{"formula": "the gas-phase dissociative ionization e⁻ + VH2 → VH + H⁺ + 2 e⁻", "xc": "ωB97M-V//ωB97X-D3(BJ)", "remark": "not checked against measurements", "thermodynamic threshold energy at 0 K [eV]": 16.00}
{"formula": "electron-attachment-induced cleavage of vapor-phase ZrOI into neutral ZrO and the atomic iodine anion", "xc": "ωB97M-V//ωB97X-D3(BJ)", "remark": "not checked against measurements; a ground state's spin is unsure; spin-contaminated", "thermodynamic threshold energy at 0 K [eV]": 0.38}
{"formula": "gas-phase DEA reaction MoHF5 + e⁻ → MoF5⁻ + H", "xc": "B2GP-PLYP-D3(BJ)//ωB97X-D3(BJ)", "remark": "not checked against measurements", "thermodynamic threshold energy at 0 K [eV]": -2.16}
{"formula": "electron-induced dipolar dissociation of gaseous RuH(PF3) into RuH⁺ and PF3⁻", "xc": "CCSD(T)//ωB97X-D3(BJ)", "remark": "not checked against measurements; a ground state's spin is unsure", "thermodynamic threshold energy at 0 K [eV]": 10.72}
{"formula": "gas-phase dissociative ionization e⁻ + IrCp(CO)(PH3) → IrCp(PH3) + CO⁺ + 2 e⁻", "xc": "B2GP-PLYP-D3(BJ)//ωB97X-D3(BJ)", "remark": "not checked against measurements", "thermodynamic threshold energy at 0 K [eV]": 17.41}
{"formula": "electron-attachment-induced cleavage of vapor-phase SnH3 into neutral SnH2 and the atomic hydrogen anion", "xc": "ωB97M-V//ωB97X-D3(BJ)", "remark": "not checked against measurements", "thermodynamic threshold energy at 0 K [eV]": 1.27}
{"formula": "gas-phase dissociative ionization e⁻ + AlHMeCl → AlMeCl + H⁺ + 2 e⁻", "xc": "PBE0-D3(BJ)//ωB97X-D3(BJ)", "remark": "not checked against measurements", "thermodynamic threshold energy at 0 K [eV]": 17.00}
{"formula": "the gas-phase ion-pair formation e⁻ + TaF3(NH2) → TaF2(NH2)⁺ + F⁻ + e⁻", "xc": "CCSD(T)//ωB97X-D3(BJ)", "remark": "not checked against measurements", "thermodynamic threshold energy at 0 K [eV]": 9.52}
{"formula": "gas-phase dissociative ionization e⁻ + SnCl3(NHtBu) → SnCl3 + NHtBu⁺ (rearranged) + 2 e⁻", "xc": "PBE0-D3(BJ)//ωB97X-D3(BJ)", "remark": "not checked against measurements", "thermodynamic threshold energy at 0 K [eV]": 7.67}
{"formula": "the gas-phase dissociative ionization e⁻ + C2H5I → CH2I + CH3⁺ + 2 e⁻", "case": "parent molecule: iodoethane", "xc": "r²SCAN-D4//ωB97X-D3(BJ)", "thermodynamic threshold energy at 0 K [eV]": 13.59}
{"formula": "gas-phase ion-pair formation e⁻ + Al(C5Me5)Me2 → Al(C5Me5)Me⁺ + CH3⁻ + e⁻", "xc": "PBE0-D3(BJ)//ωB97X-D3(BJ)", "remark": "not checked against measurements", "thermodynamic threshold energy at 0 K [eV]": 7.81}
{"formula": "gas-phase ion-pair formation e⁻ + SiH2(OtBu) → SiH2⁻ + OtBu⁺ (rearranged) + e⁻", "xc": "ωB97M-V//ωB97X-D3(BJ)", "remark": "not checked against measurements", "thermodynamic threshold energy at 0 K [eV]": 8.48}